Simulation summary

## Ca-Ag-Ga compound Ca2Ag3Ga2 (C2/m)
r²SCAN results
plasma frequency: 4.09 eV
rms Fermi velocity ⟨v_F²⟩^(1/2): 5.79 ×10⁵ m/s
figure of merit ρ0λ: 19.0 ×10⁻¹⁶ Ω m²
min. plasma freq.: 2.61 eV
largest principal value of ωp: 5.47 eV
resistivity scaling figure of merit ρλ for the best axis: 11.5 ×10⁻¹⁶ Ω m²

## BrCl3Cu3 (P63/m)
r2SCAN+U+rVV10 results
worst-axis resistivity scaling figure of merit ρ0 × λ: 69.3 ×10⁻¹⁶ Ω m²
spin polarisation of the current: -20 %

## Gd2Ge2OSr2 (I4/mmm)
r²SCAN results
mean Bader basin volume V_Bader of Sr: 22.1 Å^3
mean Bader basin volume V_Bader of Gd: 18.1 Å^3
mean Bader basin volume V_Bader of Ge: 44.1 Å^3
mean Bader basin volume V_Bader of O: 13.8 Å^3

## KRhTe2 (potassium rhodium telluride) (P-3m1)
r2SCAN+rVV10 results
energy separation between the two highest valence bands: 0.00 eV